formula & symmetry & system & method & remark & mode-averaged phonon scattering rate at 0.5 THz due solely to defect-induced mass disorder [ns⁻¹] & mode-averaged phonon scattering rate at 1 THz due solely to defect-induced mass disorder [ns⁻¹] & mode-averaged phonon scattering rate at 1.5 THz due solely to defect-induced mass disorder [ns⁻¹] & mode-averaged phonon scattering rate at 2 THz due solely to defect-induced mass disorder [ns⁻¹] & mode-averaged phonon scattering rate at 3 THz due solely to defect-induced mass disorder [ns⁻¹] & mode-averaged phonon scattering rate at 4 THz due solely to defect-induced mass disorder [ns⁻¹] \\
\hline
bixbyite In2O3 & Ia-3 & Ir on In's site, S6-symmetric In site, charge +1, 1 unpaired electron, no free-carrier scattering, 1e20 defects/cm³ & r2SCAN + T-matrix and Boltzmann transport & this method missed its lab check on dopants that give free carriers; leaves out scattering by the defect's spin or reorientation & 0.0073 & 0.13 & 0.87 & 4.8 & 33 & 26 \\